[PBEsol] Ba2AuO2I [R-3m] (remark: doubtful): harmonic mean of the directional hole effective masses = 3.962 m0
[optB88-vdW] RbNaLi2S2 [P4mm]: harmonic mean of the directional hole effective masses = 1.120 m0
[r2SCAN] KAgTe [P63/mmc]: harmonic mean of the directional hole effective masses = 0.182 m0
[r2SCAN] Cd2ZnSeTe2 [P3m1]: harmonic mean of the directional hole effective masses = 0.238 m0
[r²SCAN+D3(BJ)] W4S6TeSe [Cm]: harmonic mean of the directional hole effective masses = 0.777 m0, frequency of the highest optical mode at Γ in the computed cell = 423.5 1/cm, mixing enthalpy with respect to Pm W2S3Se and Pm W2S3Te = 0.958 meV per atom
[r2SCAN] KBrCl2 [R-3m]: harmonic mean of the directional hole effective masses = 1.811 m0, modulus of rigidity (Hill average) = 3.98 GPa, Young's modulus (Voigt–Reuss–Hill average) = 10.96 GPa, C11 = 19.93 GPa, C12 = 14.85 GPa
[PBEsol] Sr3CaSO3 [Pm-3m]: harmonic mean of the directional hole effective masses = 0.688 m0, modulus of rigidity (Hill average) = 50.79 GPa, Young's modulus (Voigt–Reuss–Hill average) = 124.6 GPa, C11 = 160.1 GPa, C12 = 33.90 GPa, C44 = 43.92 GPa
[mTASK] Cu2ZnSnSe2S2 [Pmn21]: harmonic mean of the directional hole effective masses = 0.410 m0
[rev-vdW-DF2] strontium indium sulfide [I422]: harmonic mean of the directional hole effective masses = 0.875 m0
[EV93] cesium hexafluoroscandate [I4/m]: harmonic mean of the directional hole effective masses = 6.447 m0
[PBEsol] Mg2Ge2PBiAs2 [C2]: harmonic mean of the directional hole effective masses = 0.102 m0, modulus of rigidity (Hill average) = 21.12 GPa, Young's modulus (Voigt–Reuss–Hill average) = 55.67 GPa, frequency of the highest optical mode at Γ in the computed cell = 351.9 1/cm, mixing enthalpy with respect to C2 Mg2Ge2PAs3 and C2 Mg2Ge2PBi3 = 10.49 meV per atom, VRH Poisson's ratio = 0.318
[GFN1-xTB (tight binding)] AlB4P3As2 [R3m]: harmonic mean of the directional hole effective masses = 0.341 m0, modulus of rigidity (Hill average) = 80.88 GPa, Young's modulus (Voigt–Reuss–Hill average) = 200.1 GPa, C11 = 255.0 GPa, C12 = 58.24 GPa